First-principles data

compound & space group & case & theory & ionization energy [eV] \\
\hline
Rb2HgO2 & I4/mmm, #139 & (110) slab, 11.6 Å thin film & PBEsol+D3(BJ) & 3.9 \\